Simulation summary

formula & space group & case & method & remark & result \\
\hline
SrPd2In & R-3m & - & WC & doubtful: it includes the strain energy of another functional's geometry & ΔE relative to P63/mmc 5.58 meV atom⁻¹ \\
LaYCo2CSi2 & Cm & - & HSE06 & - & volume 16.1 A^3/atom \\
Ta8NiC4S8 & No. 166 & - & PBEsol & - & total magnetic moment per atom 0.03 μ_B/atom \\
La2Au2CuPt3 & No. 8 & (001) biaxial strain, ε = -1.2% & r2SCAN & - & a-axis lattice constant 10.71 Å; b lattice parameter 4.295 Å; c 7.064 Å; ρ 13.50 g/cc; average nearest-neighbour interatomic distance 2.718 Å; shortest bond length from Pt to its first coordination sphere 2.512 Å \\